Calculations on ThAu2 (P6/mmm) with r2SCAN meta-GGA yield a net magnetic moment μ of 0.00 μB per atom.

With DFT (PBEsol), we obtain for Sr2PtZnGe2 (P-6m2) a net magnetic moment μ of 0.00 μB per atom.

Calculations on NiLaO3 (R-3c) with r2SCAN meta-GGA yield a net magnetic moment μ of 0.20 μB per atom.

With r2SCAN meta-GGA, we obtain for CuRhLiGe (Pnma) a net magnetic moment μ of 0.00 μB per atom.